HSE06 hybrid DFT run on regular Si-O bond near the interface of monoclinic HfO2(001) on amorphous SiO2, 0.6 Å into the amorphous SiO2 from interface 1, total charge 0, reaction: Si-O + H2 → Si-H + H-O (remark: one path at one site in one model; the bonds that change differ from those named; may include a change elsewhere in the stack; more than one step, with one saddle converged; not checked against measurements) finished: transition-state energy, E_TS, with the bare neutral site and H₂ in the gas phase as the energy zero = 2.31 eV
HISS run on O vacancy near the interface between amorphous HfO₂ and monolayer WSe₂, HfO₂ on top, 2.0 Å into the amorphous HfO2 from interface 1, total charge 0, reaction: the O vacancy + H2 → 2 H on its cations (remark: one path at one site in one model; the H2 is bound to the site; a doubtful saddle; no saddle lies above both ends; not checked against measurements) finished: transition-state energy, E_TS, with the bare neutral site and H₂ in the gas phase as the energy zero = 0.07 eV
HISS run on an O vacancy near the interface of amorphous Al2O3 on bixbyite In2O3(001), 7.2 Å into the bixbyite In2O3 from interface 2, total charge 0, reaction: the O vacancy + H2 → 2 H on its cations (remark: one path at one site in one model; an end point may not be fully relaxed; not checked against measurements) finished: transition-state energy, E_TS, with the bare neutral site and H₂ in the gas phase as the energy zero = 1.73 eV, ΔE_FS vs. neutral site + H₂(g) = 0.10 eV
RPBE run on intact Zn–O bond near the amorphous HfO₂/amorphous InGaZnO₄ interface, 0.4 Å into the amorphous HfO2 from interface 1, total charge 0, reaction: Zn-O + H2 → Zn-H + H-O (remark: one path at one site in one model; not checked against measurements) finished: transition-state energy, E_TS, with the bare neutral site and H₂ in the gas phase as the energy zero = 2.56 eV
HISS run on a regular Si-O bond near the interface of amorphous SiO2 on amorphous InGaZnO4 (model 2), 2.1 Å into the amorphous SiO2 from interface 1, total charge 0, reaction: Si-O + H2 → Si-H + H-O (remark: one path at one site in one model; may include a change elsewhere in the stack; not checked against measurements) finished: transition-state energy, E_TS, with the bare neutral site and H₂ in the gas phase as the energy zero = 2.77 eV, ΔE_FS vs. neutral site + H₂(g) = 1.87 eV
r²SCAN+rVV10 run on intact Al–O bond near the amorphous Al₂O₃/amorphous InGaZnO₄ interface, 0.1 Å into the amorphous InGaZnO4 from interface 1, total charge 0, reaction: Al-O + H2 → Al-H + H-O (remark: one path at one site in one model; the bonds that change differ from those named; a doubtful saddle; no saddle lies above both ends; not checked against measurements) finished: transition-state energy, E_TS, with the bare neutral site and H₂ in the gas phase as the energy zero = 2.03 eV
HSE06 hybrid DFT run on vacant oxygen site near the boundary between amorphous Al₂O₃ and the (2̄01) face of β-phase Ga₂O₃, 6.0 Å into the β-Ga2O3 from interface 1, total charge 0, reaction: the O vacancy + H2 → 2 H on its cations (remark: one path at one site in one model; the H2 is bound to the site; not checked against measurements) finished: transition-state energy, E_TS, with the bare neutral site and H₂ in the gas phase as the energy zero = 2.74 eV, ΔE_FS vs. neutral site + H₂(g) = 0.90 eV
HSE06 hybrid DFT run on an O vacancy near the interface of SiO2 on Si0.75Ge0.25(001) strained to Si, 0.9 Å into the Si0.75Ge0.25 from interface 1, total charge 0, reaction: Si-Si + H2 → Si-H + H-Si (remark: one path at one site in one model; not checked against measurements) finished: transition-state energy, E_TS, with the bare neutral site and H₂ in the gas phase as the energy zero = 1.65 eV, ΔE_FS vs. neutral site + H₂(g) = -0.42 eV